* V2Ru3Si2 in No. 160: r²SCAN g(E_F) 0.031 per eV per atom
* Al2SiO in No. 122: r²SCAN g(E_F) 0.053 per eV per atom
* Pd2SnSi in P21/m: r²SCAN g(E_F) 0.30 per eV per atom
* Mn2Rh9Ir in No. 123: r²SCAN g(E_F) 1.00 per eV per atom
* YPd4Zn2Al in No. 166: r²SCAN g(E_F) 0.39 per eV per atom
* Mg4Pd5Sn4 in No. 160: r²SCAN g(E_F) 0.40 per eV per atom
* Hf3ZrCu2 in No. 99: r²SCAN g(E_F) 0.47 per eV per atom
* Mg2Pd8Al in No. 12: r²SCAN g(E_F) 0.30 per eV per atom
* Sc5Ni4Ir in No. 123: r²SCAN g(E_F) 0.57 per eV per atom
* HfCrIr2 in No. 123: r²SCAN g(E_F) 0.44 per eV per atom
* Ag5Au2Te4 in No. 12: r²SCAN+rVV10 g(E_F) 0.27 per eV per atom
* Nb2Co3Ir3 in No. 47: r²SCAN g(E_F) 0.56 per eV per atom
* NbPd9Au2 in P4/mmm: r²SCAN g(E_F) 0.77 per eV per atom
* Ti2CoB2 in No. 65: r²SCAN g(E_F) 0.42 per eV per atom
* Ba3Pt2Sn3 in Cmcm: r²SCAN g(E_F) 0.50 per eV per atom
* LaPtSb in No. 194: r²SCAN+rVV10 g(E_F) 0.26 per eV per atom
* TaNb2MoCo2 in No. 42: r²SCAN g(E_F) 0.83 per eV per atom
* La2Pd3Si5 in No. 72: r²SCAN g(E_F) 0.26 per eV per atom
* Ca2MgZn3Ga4 in No. 115: r²SCAN g(E_F) 0.40 per eV per atom
* MoRhPt in No. 107: r²SCAN g(E_F) 0.71 per eV per atom
* Mg2Rh3Al5 in No. 15: r²SCAN g(E_F) 0.36 per eV per atom
* Ca2InGe2 in No. 127: r²SCAN g(E_F) 0.39 per eV per atom
* Y3AuAl3Ge2 in No. 189: r²SCAN g(E_F) 0.47 per eV per atom
* HfPdGa2 in No. 123: r²SCAN g(E_F) 0.40 per eV per atom